First-principles data

With HSE06@PBE, we obtain for K2H4PN in No. 6 a calculated largest Eg near the Fermi energy of 3.087 eV and a calculated occupied-unoccupied gap of 3.087 eV.

As measured, undoped SrSnO3 (Pnma) has a band gap of 4.16 eV. With BLYP, we obtain for the point defect Cl_O (4-fold site) in SrSnO3 in No. 74 (8.33% Cl-doped) a calculated largest Eg near the Fermi energy of 0.551 eV and a calculated occupied-unoccupied gap of 0.000 eV.